Simulation summary

compound & symmetry & system & functional & shortest Hf-Hf distance (among the unstrained crystal's neighbours, at the highest stress) [Å] & longest Hf-Hf distance (among the unstrained crystal's neighbours, at the highest stress) [Å] \\
\hline
Hf & P63/mmc & in shear on (10-10) along [-12-10], other stresses relaxed & r2SCAN & 3.09 & 3.40 \\